{"compound": "Y8NSe3S3", "space_group": "R-3m, no. 166", "system": "neutral sulfur monovacancy (V_S), 30-atom cell, from the pure elements", "method": "LDA", "remark": "doubtful: it includes the strain energy of another functional's geometry", "ΔE_f [eV]": 5.15}
{"compound": "LiNi2P2", "space_group": "I4/mmm, no. 139", "system": "neutral nickel monovacancy (V_Ni), 25-atom cell, from the pure elements", "method": "HSE06", "remark": "doubtful: it includes the strain energy of another functional's geometry", "ΔE_f [eV]": 1.46}
{"compound": "La2PtPdP2", "space_group": "P-6m2, no. 187", "system": "neutral argon interstitial (Ar_i), 24-atom cell, from the pure elements", "method": "r2SCAN+SOC", "remark": "doubtful: it includes the strain energy of another functional's geometry", "ΔE_f [eV]": 5.63}
{"compound": "FrRbMnF6", "space_group": "F-43m, no. 216", "system": "neutral rubidium on the francium site (Rb_Fr), 36-atom cell, from the pure elements", "method": "HSE06", "remark": "doubtful: it includes the strain energy of another functional's geometry", "ΔE_f [eV]": -0.26}
{"compound": "KSb4F13", "space_group": "I-4", "system": "neutral Sb vacancy, 36-atom cell, from the pure elements", "method": "r2SCAN", "ΔE_f [eV]": 4.29}
{"compound": "RbMnVBr6", "space_group": "P312, no. 149", "system": "neutral bromine monovacancy (v_Br), 27-atom cell, from the pure elements", "method": "PBEsol", "ΔE_f [eV]": 1.88}
{"compound": "Ga6P5Sb", "space_group": "P3m1, no. 156", "system": "neutral gallium monovacancy (V_Ga) (site 5 of 6), 48-atom cell, from the pure elements", "method": "PBEsol", "remark": "doubtful", "ΔE_f [eV]": 3.13}
{"compound": "CsI2Br", "space_group": "Pnma, no. 62", "system": "neutral native bromine interstitial (Br_i), 32-atom cell, from the pure elements", "method": "r2SCAN", "remark": "doubtful: the cell, or its vacuum, may be too small for this result", "ΔE_f [eV]": 0.29}
{"compound": "Cd2Zn4S3Te3", "space_group": "P3m1", "system": "neutral S vacancy (next to 4 Zn), 48-atom cell, from the pure elements", "method": "HSE06", "remark": "doubtful: it includes the strain energy of another functional's geometry", "ΔE_f [eV]": 3.40}
{"compound": "K4AgAuP2", "space_group": "C2/m", "system": "neutral P-on-Ag antisite, 32-atom cell, from the pure elements", "method": "r2SCAN+D3(BJ)", "remark": "doubtful: it includes the strain energy of another functional's geometry", "ΔE_f [eV]": 0.73}
{"compound": "Sc2InN3", "space_group": "Pmmm, no. 47", "system": "neutral nitrogen monovacancy (V_N) (site 1 of 4), 24-atom cell, from the pure elements", "method": "r2SCAN", "ΔE_f [eV]": 3.12}
{"compound": "In7P2As2Sb3", "space_group": "P1", "system": "neutral In vacancy (site 6 of 7), 28-atom cell, from the pure elements", "method": "SCAN", "remark": "doubtful: it includes the strain energy of another functional's geometry", "ΔE_f [eV]": 2.94}
{"compound": "Ba2GaNbO6", "space_group": "P4/mmm, no. 123", "system": "neutral niobium monovacancy (V_Nb), 40-atom cell, from the pure elements", "method": "r2SCAN", "ΔE_f [eV]": 16.28}
{"compound": "In2GaN3", "space_group": "P31m, no. 157", "system": "neutral indium on the gallium site (In_Ga), 36-atom cell, from the pure elements", "method": "r2SCAN", "ΔE_f [eV]": 1.00}
{"compound": "Zr2TiSn2Se10", "space_group": "P3m1, no. 156", "system": "neutral titanium on the zirconium site (Ti_Zr) (site 2 of 2), 45-atom cell, from the pure elements", "method": "LDA", "remark": "doubtful: it includes the strain energy of another functional's geometry", "ΔE_f [eV]": 1.03}
{"compound": "Mn5B3", "space_group": "Fmmm, no. 69", "system": "neutral boron monovacancy (V_B) (9-fold site), 32-atom cell, Mn-rich", "method": "r2SCAN+rVV10", "ΔE_f [eV]": 1.44}
{"compound": "CuSO3", "space_group": "C2/m, no. 12", "system": "neutral copper monovacancy (V_Cu), 30-atom cell, from the pure elements", "method": "r2SCAN+D3(BJ)", "remark": "doubtful: it includes the strain energy of another functional's geometry", "ΔE_f [eV]": 2.11}
{"compound": "In2Ga3Al2Sb7", "space_group": "Imm2, no. 44", "system": "neutral gallium monovacancy (V_Ga) (site 1 of 3), 28-atom cell, from the pure elements", "method": "PET-OMat-S (machine-learned potential)", "ΔE_f [eV]": 1.95}
{"compound": "K3ScCl6", "space_group": "R-3, no. 148", "system": "neutral scandium on the potassium site (Sc_K) (site 1 of 2), 30-atom cell, from the pure elements", "method": "PBEsol", "ΔE_f [eV]": 2.24}
{"compound": "Y3GeTe2", "space_group": "P-3m1, no. 164", "system": "neutral hydrogen interstitial (H_i), 24-atom cell, from the pure elements", "method": "r2SCAN+SOC", "ΔE_f [eV]": 0.06}
{"compound": "Bi5SbSe3Te6", "system": "neutral selenium on the tellurium site (Se_Te) (site 4 of 6) in a sheet, 30-atom cell, from the pure elements", "method": "HSE06", "ΔE_f [eV]": -0.12}
{"compound": "ZnO", "space_group": "Pm-3n, no. 223", "system": "neutral oxygen monovacancy (V_O), 24-atom cell, Zn-rich", "method": "HSE06", "remark": "doubtful: it includes the strain energy of another functional's geometry", "ΔE_f [eV]": 0.99}
{"compound": "Rb2CaThSe4", "space_group": "P2/m, no. 10", "system": "neutral selenium monovacancy (V_Se) (next to 1 Ca and 2 Th), 32-atom cell, from the pure elements", "method": "PBEsol", "ΔE_f [eV]": 4.64}
{"compound": "Zn3Ga2Ge3N8", "space_group": "P-4, no. 81", "system": "neutral germanium monovacancy (V_Ge) (site 2 of 2), 32-atom cell, from the pure elements", "method": "PET-OMat-S+D3(BJ) (machine-learned potential)", "ΔE_f [eV]": 7.70}